First-principles data

Sc2C3N6 (space group C2/m, #12) by DFT (r2SCAN) → hole effective mass mh* harmonically averaged over directions 1.216 m₀, arithmetic mean of the Voigt and Reuss shear moduli 58.21 GPa, E_VRH 151.3 GPa, Poisson's ratio (Voigt–Reuss–Hill average) 0.300, polycrystalline P-wave velocity 8.398 km s⁻¹, polycrystalline transverse sound velocity 4.492 km s⁻¹
MoBiF6 (space group R-3, #148) by DFT (PBEsol) (remark: doubtful) → hole effective mass mh* harmonically averaged over directions 3.443 m₀